DFT results

According to DD-RSH-CAM, a Re atom occupying a Zr lattice site (ReZr) in ZrO2 (zirconia) (space group Pca21) has a r_min(Re–O), charge state q = +3 of 1.72 angstrom, a Δr(Re) from the lattice site, q = +3 of 0.27 angstrom, a r_min(Re–O), charge state q = +1 of 1.93 angstrom, a Δr(Re) from the lattice site, q = +1 of 0.06 angstrom, a r_min(Re–O), charge state q = 0 of 1.98 angstrom and a Δr(Re) from the lattice site, q = 0 of 0.29 angstrom.
According to r2SCAN-D4//ωB97X-D3(BJ), the gas-phase dissociative electron attachment e⁻ + TaF5(NMe3) → TaF5⁻ + NMe3 (remark: not checked against measurements) has a thermochemical threshold E_th(0 K) of 0.34 eV.
At the HSE06 hybrid DFT level, Mg5Ga2 (pentamagnesium digallide) (space group Ibam) (r2SCAN-optimized geometry with lattice parameters c < a < b) shows a Fermi velocity averaged over the Fermi surface of 8.97 ×10⁵ m/s.
At the DD-RSH-CAM level, an Ir atom occupying an Al lattice site (IrAl) in indium aluminum nitride InAl7N8 (space group Cm) (chemically ordered alloy, 4b site, 4 N neighbors, mean bond length 1.90 Å) (remark: spin-orbit coupling matters here, and is left out; less sure for a partly filled d or f shell) shows a charge-state transition level (+2/+1) referenced to the VBM of 1.70 eV, a charge-state transition level (+2/+1) under the CBM of 3.52 eV, a charge-state transition level (+1/0) referenced to the VBM of 2.45 eV, a charge-state transition level (+1/0) under the CBM of 2.78 eV, a charge-state transition level (0/-1) referenced to the VBM of 3.42 eV and a charge-state transition level (0/-1) under the CBM of 1.81 eV.